First-principles data

amorphous Si3N4 slab terminated by NH2 (4.3 nm⁻²) and NH (4.3 nm⁻²), N atom (in a molecule with no bond to the surface; bonded to H and 2 Si) of intact adsorbed SiMe3(NHSiMe3), coverage 0.86 per nm² by PBEsol ΔSCF on r2SCAN+rVV10 geometries (remark: not checked against measurements; one small patch, and a learned potential made the glass; the surface is metastable, as it has a lower form) → N 1s core-level shift relative to N bonded to H and 2 Si in gas-phase SiMe3(NHSiMe3) -1.69 eV